First-principles data

Crystal & System & Method & Remark & Shortest O-Ta bond distance [angstrom] & O-Ta bond length (max) [angstrom] & O–Zr bond length to the adsorbate [angstrom] \\
\hline
a-Ta$_{2}$O$_{5}$ with OH coverage of 4.7 nm⁻² & surface O atom (bonded to 2 Ta, and to Zr of the adsorbate; 1.6 Å below the adsorbate-free surface's top heavy atom) beside the adsorbed product of the step O-H* + Zr(NEtMe)4 → O-Zr(NEtMe)3* + HNEtMe, adsorption density 0.79 nm⁻² & r2SCAN+rVV10 & one small patch, and a learned potential made the glass; the surface is metastable, as it has a lower form; the product may have lower forms & 2.00 & 2.05 & 2.35 \\